With r2SCAN+rVV10, we obtain for PbThOS2 (P4/nmm) an exfoliation energy of 27.9 meV/Å² and an exfoliation energy without the dispersion term of 9.9 meV/Å².
With vdW-DF-cx, we obtain for La2TeI2 (R-3m, No. 166) an exfoliation energy of 14.0 meV/Å².
Calculations on MgCd2I6 (P-31m, No. 162) with r2SCAN+rVV10 yield an exfoliation energy of 12.1 meV/Å².
Calculations on germanium monosulfide (Pca21, No. 29) with r2SCAN+D4 yield an exfoliation energy of 25.1 meV/Å².
With r2SCAN+rVV10, we obtain for LaHCl (R-3m, No. 166) an exfoliation energy of 12.6 meV/Å².
Calculations on Cr2Te2BrCl (Pmm2, No. 25) with r2SCAN+rVV10 yield an exfoliation energy of 17.0 meV/Å².
Calculations on boron monoselenide (R3m, No. 160) with r2SCAN+rVV10 yield an exfoliation energy of 17.0 meV/Å².
With r2SCAN+rVV10, we obtain for LaCBr (C2/m) an exfoliation energy of 12.8 meV/Å².